First-principles data

Crystal & Space group & Case & Method & Remark & Calculated electronic band gap [eV] \\
\hline
Zn7S5Se2 & I-4m2 & - & PBEsol & - & 1.71 \\
TaWCN & P31m & - & r2SCAN & - & 0.00 \\
CaMg2Sb2 & P-3m1 & under uniaxial strain of -0.5% in the [11-20] direction & GW (G0W0 from LDA) & - & 1.44 \\
ordered Sc0.5Al0.5N & P4/mmm & - & r2SCAN & - & 1.11 \\
Zn3SSe2 & Cmc21 & -4.5% biaxial strain in the (100) plane, other dimensions held & GLLB-SC & - & 3.25 \\
In4PAs3 & Cmm2 & +2.4% biaxial strain in the (100) plane & HSEsol & doubtful: the step to a band edge, which was taken from another method's bands, may not hold here & 0.00 \\
W2Mo2Ru3Rh & Pm & -3.6% axial strain along [100] at fixed cross-section & PBEsol & - & 0.00 \\
Ba2SnTiO6 & Fm-3m & +2% uniaxial strain along [001], other dimensions held & PBEsol & - & 2.67 \\
Na2O (sodium monoxide) & Pn-3m & - & WC & - & 0.69 \\
Cd3Zn5S8 & P3m1 & - & HSEsol & - & 2.20 \\
ordered In0.5Ga0.5Se & R3m & 2 GPa & HSE06 & - & 1.26 \\
SnF2 (tin difluoride) & P41212 & under uniaxial strain of -0.8% in the [100] direction & PBE & - & 3.31 \\
ZnCdTa2O7 & Imma & - & HSE06@PBE & - & 3.43 \\
CdZn2S2Se & P3m1 & biaxially strained by -2.4% in the (0001) plane & HSE06@PBE & - & 1.50 \\
BaSrHf2O6 & Fm-3m & biaxially strained by -1% in the (111) plane & HSE06@PBE & - & 5.34 \\
anhydrite (CaSO4) & Cmcm & +0.5% biaxial strain in the (100) plane & optB88-vdW & - & 5.68 \\